{"formula": "Ag lattice diffusion in face-centred cubic Cu", "xc": "DFT (PBEsol)", "remark": "the same calculation in r2SCAN missed its lab check", "migration barrier of the pair of substitutional Ag and a vacancy on Cu sites [eV]": 0.81}